DFT results

| formula | space group | system | theory | remark | result |
|---|---|---|---|---|---|
| O(2×2)/Ru(0001) surface with hcp-site O at 1/4 ML coverage | - | surface Ru atom (bonded to 9 Ru, and to Cl of the adsorbate; 1.2 Å below the adsorbate-free surface's top heavy atom; one of 3 alike) beside the adsorbed product of the step HfCl4 → HfCl3* + Cl*, surface concentration Γ = 0.99 nm⁻² | r2SCAN+rVV10 | the product may have lower forms | lower end of the Ru–Ru bond-length range 2.58 Å; longest Ru-Ru bond distance 2.76 Å; surface–adsorbate Ru–Cl bond length 2.48 Å |
| Pt | #225 | vacancy-trapped fluorine, F coordinated by 12 Pt | RPBE on rescaled r2SCAN geometries | not checked against measurements; run without spin, though r2SCAN would give the crystal moments | Eb of interstitial F to the vacancy (no ZPE, Eb > 0 for attraction) 2.49 eV; zero-point-corrected vacancy binding energy E_bind of interstitial F (ZPE from r2SCAN, positive when binding is favorable) 2.53 eV |
| Ge (Fd-3m) with P on 0.781% of the Ge sites (3.4×10²⁰ cm⁻³) | - | periodic array of neutral dopants, at the undoped r2SCAN lattice, no spin-orbit coupling, conduction band edge taken at L | HSE06 on r2SCAN geometries | not checked against measurements | free-electron density normalized to the dopant density (n/N_dop) 1 |
| hydroxylated α-Al2O3(0001), with 15.3 bridging OH per nm² | - | C atom (in C2H6AlO3; bonded to 2 H, O and Al) of the adsorbed product of the step O-AlMe2* + O3 → O-AlMe(CH2-OOOH)* (earlier: AlMe3 monomer binds at O-H and loses Me as CH4), coverage 0.73 per nm² | r2SCAN+rVV10 | the product may have lower forms | minimum C–H bond length 1.09 Å; longest C–H bond 1.10 Å; interatomic distance between bonded C and O atoms 1.44 Å; interatomic distance between bonded C and Al atoms 2.04 Å; height along the surface normal, measured from the adsorbate-free slab's topmost heavy atom 2.6 Å |
| amorphous oxide with a metal composition of In:Ga:Zn = 1:1:4 | - | O atom (bonded to 2 In and 2 Zn; 2.98 Å from the defect) at interstitial H (charge +1; as a hydroxyl; nearest metals Zn at 2.3 Å, Ga at 2.5 Å, Zn at 2.5 Å, In at 2.6 Å and Zn at 2.9 Å) | r²SCAN | not checked against measurements; a learned potential made the glass; includes a lasting rearrangement of the glass; without the cell's charged background, about 0.2 eV higher per unit of positive charge; with the core hole its sign may differ | O 1s XPS binding energy shift (initial-state approximation) referenced to the mean of all O sites in the defect-free film 0.27 eV; defect-induced initial-state shift in the O 1s binding energy of the same atom 0.49 eV |
| A-type La₂O₃ | - | interstitial Ta, best-case growth conditions for incorporation, μ_Ta = 0 eV with the elemental standard state as zero | r2SCAN with HSE06 band edges | a lower state may be missing; an unsure finite-size correction; not checked against measurements | E_form at the VBM (q = +5) -12.48 eV; E_form at the VBM (q = +4) -9.01 eV; formation energy (EF = Eg/2) 0.73 eV |
| hexagonal CW | #187 | - | RPBE + Boltzmann transport with electron-phonon scattering | the same calculation in r2SCAN missed its lab check | phonon-limited electrical resistivity along a at 295 K 13.2 μΩ-cm; electron-phonon resistivity at 295 K along [001] 12.9 μΩ-cm; resistivity due to phonon scattering at T = 295 K (1/σ_avg, with σ averaged over directions) 13.1 μΩ-cm; electron mean free path λ at 295 K, from the ρλ product and the phonon-limited resistivity 20.9 nm |
| amorphous SiO2 with 4.1 OH per nm² | - | C atom (in a molecule with no bond to the surface; bonded to 2 O and C) of intact adsorbed tBuCOOH, coverage 0.69 per nm² | r2SCAN ΔSCF on r2SCAN+rVV10 geometries | not checked against measurements; one small patch, and a learned potential made the glass; the surface is metastable, as it has a lower form | initial-state part of the C 1s shift (relative to C bonded to 2 O and C in gaseous tBuCOOH) 1.06 eV |
| BaCd₄Pt₂ | #136 | structure optimized with r2SCAN | GGA-PBEsol | - | product of bulk resistivity and electron mean free path for current along a, with constant mean free path 20.5 ×10⁻¹⁶ Ω m²; ρλ along the c axis at constant λ 13.2 ×10⁻¹⁶ Ω m²; resistivity times electron mean free path (same λ for all states, from the directional mean of the conductivity) 17.3 ×10⁻¹⁶ Ω m² |
| bare bixbyite In2O3(111) | - | Cl atom (in Cl3Hf; bonded to Hf; Cl-Hf 2.32 Å) of the adsorbed product of the step HfCl4 → HfCl3* + Cl*, coverage 0.56 per nm² | HSE06 ΔSCF on r2SCAN+rVV10 geometries | not checked against measurements; the product may have lower forms | Cl 2p3/2 binding energy minus that of Cl bonded to Hf in gaseous HfCl₄ -2.48 eV |
| SnO₂ (P42/mnm) with a substitutional tungsten concentration of 1.1×10²¹ cm⁻³ (4.17% of the tin positions) | - | periodic dopants in the neutral charge state, lattice vectors of the r2SCAN-relaxed undoped host, spin-orbit effects omitted | TASK on r2SCAN geometries | not checked against measurements; dopant states pin the Fermi level, so the carrier count is an estimate | height of the Fermi level above the conduction band bottom for rigid-band doping of the pure crystal to the same free-electron density 0.759 eV; rigid-band density of states at the Fermi level of the undoped host at the same electron concentration 1.1e+21 per eV per cm³ |
| fully passivated Si(100)-2×1 with one NH₂ on each dimer atom along one side of the row and one H on each along the other | - | band of the bend of SiH bonded to three Si (2 modes per cell) at the reacting site after the step N-H* + SiMe3(NMe2) → N-SiMe3* + HNMe2, in-plane cell area of 1.2 nm² | GGA-PBEsol | not checked against measurements; the product may have lower forms | surface-normal component of the infrared intensity per cell 0.5 km/mol |